{"formula": "MgO", "sg": "Fm-3m", "case": "Li on Mg's site next to interstitial H, charge -1, spin 1/2, about C3v symmetry, nucleus: Mg with 6 O at 1.98 to 2.12 Å, 3.62 Å from the atom with the most spin, mean of 3 alike", "xc": "PBEsol on HSE06 geometries", "remark": "this charge is never the stable one", "e²qQ/h for ²⁵Mg [MHz]": -6.35, "∫(ρ↑ − ρ↓) dV over the atom's Voronoi cell [electrons]": 0.007}